We ran DFT (PBE) on Mg2SnSiO6 (R3, #146) and found that its CBM effective mass is 0.35 m_0.

We ran DFT (PBE) on Ni2AlSe2 (I4/mmm, #139) (remark: without LO-TO splitting) and found that its highest Γ-point phonon frequency is 222 cm^-1.

We ran PBE+D3(BJ) on TiNbS3Te (P3m1, #156) and found that its D(E) averaged from about 0.2 eV below to about 0.2 eV above E_F is 0.741 states/eV per atom.

When InAu2N (P4/mmm, #123) is calculated with DFT (PBEsol) (remark: doubtful), the stiffness matrix element C11 is 188.8 GPa, the stiffness matrix element C12 is 76.07 GPa, the stiffness matrix element C13 is 38.82 GPa, the stiffness matrix element C33 is 57.00 GPa and the stiffness matrix element C44 is -1.92 GPa.

We ran DFT-LDA on CuIn (R-3m, #166) (at a pressure of 5 GPa) and found that its average volume per atom is 15.9 Å³/atom.

When a nanosheet of Cd3GeSSe2Te is calculated with hybrid DFT (HSE06) (remark: doubtful: this k-mesh is coarse for a metal), the electron work function is 4.46 eV.

We ran PET-OMat-S (machine-learned potential) on HfTaNbC3 (P-3m1, #164) (P-3m1 ordering, 33% unlike pairs) and found that its average volume per atom is 11.7 Å³/atom.

We ran rev-vdW-DF2 on PbSiCSn (R3m, #160) and found that its formation energy from the elements is 0.35 eV/atom.

We ran DFT (r2SCAN) on half-Heusler DyPtBi ((001)-plane biaxial strain: +1%) (remark: doubtful: the cells may be in different spin or electronic states, so their differences needn't come from the stated change) and found that its magnetic moment is 1.60 μB/atom.

We ran DFT (PBE) on Ca2Hf2SiCl5 (Immm, #71) (remark: doubtful: it includes the strain energy of another functional's geometry) and found that its formation energy from the elements is -1.51 eV/atom.

When Ba2TiSnO6 (Fm-3m, #225) is calculated with DFT (PBEsol), the a-axis lattice constant is 8.094 angstrom, the volumetric mass density is 6.729 g cm⁻³, the mean distance to the closest neighbouring atom is 2.160 angstrom, the shortest bond length from O to its first coordination sphere is 1.971 angstrom and the longest center-to-vertex distance in the O coordination polyhedron is 2.076 angstrom.

We ran PET-MAD-S 1.6 (machine-learned potential) on TiV (Pmmn) and found that its formation energy from the elements is 0.14 eV/atom.